{"formula": "MgHF", "sg": "Pmn2₁, #31", "xc": "B1WC", "theoretical minimum direct energy gap [eV]": 6.191, "median optical transition energy [eV]": 10.30}
{"formula": "Mg₂AuInS₄", "sg": "I4̄2m, #121", "case": "under biaxial strain of +3% in the (001) plane, other dimensions fixed", "xc": "HSE", "theoretical minimum direct energy gap [eV]": 2.061, "reciprocal of the direction-averaged inverse hole effective mass [m_e]": 0.571, "strain energy Es [meV/atom]": 16.33, "⟨σ∥⟩ (tension positive) [GPa]": 3.576}
{"formula": "Mg4WTe3O16", "sg": "C2", "case": "-1% biaxial strain in the (001) plane", "xc": "r²SCAN", "theoretical minimum direct energy gap [eV]": 3.035}
{"formula": "NaLaIn₂I₆", "sg": "R3, #146", "case": "-1.5% uniaxial strain parallel to [0001]", "xc": "HSE", "theoretical minimum direct energy gap [eV]": 3.556, "reciprocal of the direction-averaged inverse hole effective mass [m_e]": 1.272, "strain energy Es [meV/atom]": 0.305, "tension-positive uniaxial stress [GPa]": -0.120}
{"formula": "ZrSeS₄", "sg": "P2/m, #10", "xc": "TASK", "theoretical minimum direct energy gap [eV]": 1.561}
{"formula": "C₁₀H₁₀Cl₂CdN₆O₂", "sg": "P1̄, #2", "case": "-1.2% biaxial strain parallel to (001)", "xc": "LDA", "theoretical minimum direct energy gap [eV]": 2.396}
{"formula": "Zn₂SiS₄", "sg": "I4̄2d, #122", "xc": "MS0", "theoretical minimum direct energy gap [eV]": 3.032}
{"formula": "C₂₈H₂₄N₂O₄S₄", "sg": "P1̄, #2", "case": "under 1 GPa pressure", "xc": "HSE06+D3(BJ)", "theoretical minimum direct energy gap [eV]": 1.828}
{"formula": "Cu₂CdGeTe₄", "sg": "I4̄2m, #121", "case": "uniaxial ε_[001] = +2%, ε⊥ = 0", "xc": "HSE", "theoretical minimum direct energy gap [eV]": 0.611}
{"formula": "In2SSe2", "sg": "Cc", "xc": "HSE", "theoretical minimum direct energy gap [eV]": 1.908, "reciprocal of the direction-averaged inverse hole effective mass [m_e]": 0.515}
{"formula": "SrSn₂Se₃", "sg": "Immm, #71", "case": "+2.4% uniaxial strain parallel to [010]", "xc": "HLE17", "theoretical minimum direct energy gap [eV]": 1.448}
{"formula": "LuYO₄", "sg": "Cm, #8", "xc": "DD-RSH-CAM", "theoretical minimum direct energy gap [eV]": 7.401}
{"formula": "Ba₂SnTe₃", "sg": "C2/c, #15", "case": "+1.5% biaxial strain parallel to (001)", "xc": "B1WC", "theoretical minimum direct energy gap [eV]": 2.568}
{"formula": "MgSnS₃", "sg": "R3̄, #148", "xc": "rev-vdW-DF2", "theoretical minimum direct energy gap [eV]": 1.318}
{"formula": "Cd₅HgS₅Se", "sg": "Cm, #8", "xc": "HSE06@PBE", "theoretical minimum direct energy gap [eV]": 1.535}
{"formula": "MgAu₂F₈", "sg": "I422, #97", "xc": "B3PW91", "theoretical minimum direct energy gap [eV]": 4.075, "median optical transition energy [eV]": 10.37}